formula & symmetry & case & functional & remark & length of the most stretched Ag–Ag bond at 17.5% shear strain [Å] & length of the most stretched Ag–Ag bond at 21% shear strain [Å] & length of the most stretched Ag–Ag bond at 23% shear strain [Å] & length of the most stretched Ag–Ag bond at 24.5% shear strain [Å] & length of the most stretched Ag–Ag bond at 26.2% shear strain [Å] & length of the most stretched Ag–Ag bond at 28% shear strain [Å] \\
\hline
Ag (metallic silver) & Fm$\bar{3}$m & under (110)[001] shear, all other stress components relaxed & r²SCAN & past the first instability in r2SCAN & 3.141 & 3.205 & 3.247 & 3.281 & 3.323 & 3.367 \\